{"compound": "monoclinic Ga2O3 (β phase, C2/m) with a substitutional Si density of 6.3×10²⁰/cm³ (1.67% of the Ga lattice sites)", "system": "charge-neutral periodic doping, site bonded to 4 oxygen atoms, cell fixed to the undoped r2SCAN lattice, no spin-orbit interaction", "method": "r2SCAN meta-GGA", "remark": "not checked against measurements", "Fermi level above the conduction band edge (undoped host with as many electrons in jellium) [eV]": 0.840}
{"compound": "monoclinic Ga2O3", "system": "native gallium interstitial (Ga(i)), charge +2, spin 1/2, about Cs symmetry, nucleus: O with 3 Ga at 1.82 to 1.84 Å, 1.82 Å from the atom with the most spin", "method": "HSE06 hybrid DFT", "remark": "this charge is never the stable one", "principal ¹⁷O hyperfine value (smallest in size) [MHz]": -78.6, "principal ¹⁷O hyperfine value (middle in size) [MHz]": -78.7, "principal ¹⁷O hyperfine value (largest in size) [MHz]": -103, "core-polarization part of the isotropic ¹⁷O hyperfine coupling [MHz]": 4.86}
{"compound": "3C-SiC", "space_group": "F-43m", "system": "iodine incorporated on the carbon sublattice (I(C)), Δμ_i = 0 for all elements, relative to the elemental phases", "method": "rev-vdW-DF2 with HSE06 band edges", "remark": "not converged with the cell's size; an unsure finite-size correction; not checked against measurements", "formation energy with Fermi level in mid gap [eV]": 7.60, "most stable charge with Fermi level in mid gap [e]": 3}
{"compound": "product complex (PC) for the ligand exchange IrF6(g) + TiCl4(g) → IrClF5(g) + TiCl3F(g)", "system": "S = 3/2", "method": "ωB97X-D3(BJ)", "entropy at 298 K and 1 bar relative to the separated reactants [J/(mol K)]": -141.7, "F-Ti distance (additional bond between the two reactants) [Å]": 2.15, "F-Ti Mayer bond order (additional bond between the two reactants)": 0.30, "total Hirshfeld charge on the first reactant's atoms [e]": -0.25, "net spin population on the first reactant's atoms": 1.93}
{"compound": "one Si dopant at a first-layer W lattice site of the W(110) slab", "method": "BEEF-vdW on rescaled rev-vdW-DF2 geometries", "remark": "the same calculation in rev-vdW-DF2 missed its lab check on pure metals", "substitution energy (Si taken from solid Si, W returned to solid W) [eV]": -1.13, "segregation energy (from the like site 4.4 Å deep, negative if this site is favored) [eV]": -1.66}
{"compound": "amorphous HfO2 with 6.7 OH per nm²", "system": "reaction MoO2Cl2 → MoO2Cl* + Cl* at a full inhibitor layer of (dimethylamino)trimethylsilane (bound by SiMe3(NMe2) + H* → SiC3H9* + C2H7N; 2.5 per nm²), 1.19 nm² cell, gas at 10 Pa", "method": "transition-state theory on optB88-vdW//r2SCAN+rVV10", "remark": "not checked against measurements; in the adsorbed product the ligand only bridges to the surface; one patch of a glass that a learned potential made; the product can fall back, so it assumes a further step that takes 1 s; with estimated vibrations", "log10 of the net rate per site in s⁻¹, ignoring competing reactions (250 °C)": -10.5, "log10 of the net rate per site in s⁻¹, ignoring competing reactions (400 °C)": -11.2, "log10 of the net rate per site in s⁻¹, ignoring competing reactions (550 °C)": -11.6}
{"compound": "SiH2(NEt2)2 adsorbed on bare cubic TaN(100), distorted", "system": "coverage 0.65 × 10¹⁴ cm⁻², molecular state", "method": "r2SCAN+rVV10", "remark": "the thin slab distorts; the surface is metastable, as it has a lower form", "deformation energy of the surface [eV]": 0.49, "deformation energy of the adsorbate [eV]": 2.45, "interaction energy of the deformed adsorbate and surface [eV]": -5.93, "nonlocal dispersion term of the adsorption energy [eV]": -1.12}
{"compound": "a-SiO2 with a free-OH surface coverage of 1.4 groups/nm²", "system": "etch step (*O)3Si(OH) + HF(g) + HF(g) → (*O)3SiF + HF(g) + H2O(g) (HF replacing OH, with a second HF as the proton's relay), at the Si atom initially coordinated to four O atoms at 1.62, 1.63, 1.65 and 1.66 Å, breaking the 1.62 Å bond, 1.45 nm² supercell", "method": "r2SCAN+rVV10", "remark": "not checked against measurements; one patch of a glass that a learned potential made; one site of one small amorphous model; the surface is metastable, as it has a lower form", "co-adsorption energy of both molecules before reaction (negative if bound) [eV]": -1.46, "reaction energy (from the separated reactants to the separated products) [eV]": -0.40, "reaction energy (from the separated reactants to the adsorbed products, before desorption) [eV]": -0.95, "desorption energy of both gaseous products [eV]": 0.56}
{"compound": "amorphous form of InGaZnO4", "system": "O atom (bonded to 2 In and 2 Ga; 3.80 Å from the defect) at interstitial H (charge -1; as H on metal; nearest metals Ga at 1.9 Å, In at 1.9 Å, Ga at 3.2 Å, Ga at 3.2 Å and Ga at 3.4 Å)", "method": "r2SCAN meta-GGA", "remark": "not checked against measurements; a learned potential made the glass; usually not the lowest form at this charge; includes a lasting rearrangement of the glass; without the cell's charged background, about 0.2 eV higher per unit of positive charge; with the core hole its sign may differ", "initial-state O 1s binding-energy shift (relative to its element's mean in the defect-free film) [eV]": 0.01, "initial-state O 1s binding-energy shift (relative to the same atom without the defect) [eV]": -0.11}
{"compound": "the gas-phase reaction ReCp(C2H4)(CO)2 → ReCp(C2H4)(CO) + CO", "method": "a collision-limit estimate on r2SCAN-D4//PBE0-D3(BJ)", "remark": "not checked against measurements", "log10 of an upper bound on the high-pressure rate constant in s⁻¹ (200 °C)": -11.6, "log10 of an upper bound on the high-pressure rate constant in s⁻¹ (300 °C)": -6.4, "log10 of an upper bound on the high-pressure rate constant in s⁻¹ (400 °C)": -2.8}
{"compound": "wet-chemical oxidation of the Ge-H bond in GeH(GeH3)2-H (cluster model for Ge) with an aqueous H2O2 solution", "system": "1 further explicit water, etchant at 1 mol/L, one-step oxidation", "method": "LC-ωPBE-D3(BJ)/SMD//B3LYP-D4", "remark": "this method missed its lab check; the change with temperature is unreliable; B3LYP-D4 and ωB97M-V disagree, so the saddle may be misplaced; ωB97M-V's barriers for Ge and SiGe are far above those from measured etch rates", "log10 of the Eyring rate per bond in s⁻¹ (80 °C, 1 mol/L of etchant)": -16.0}
{"compound": "gaseous α-terpinene⁺", "system": "doublet, cation of: 1-isopropyl-4-methyl-1,3-cyclohexadiene", "method": "ωB97X-D3(BJ)", "Hirshfeld charge on each CH2 group [e]": 0.12, "lowest Hirshfeld spin population on one CH3 group": 0.01, "highest Hirshfeld spin population on one CH3 group": 0.06, "lowest Hirshfeld spin population on one C atom that bears no H": 0.25, "highest Hirshfeld spin population on one C atom that bears no H": 0.26, "lowest Hirshfeld spin population on one CH group": 0.02}